Calculated properties

compound  symmetry  case  functional  calculated minimum direct band gap [eV]
Rb₂Cd₂F₄BrCl  I4mm, No. 107  P = 1 GPa  HSE06  4.696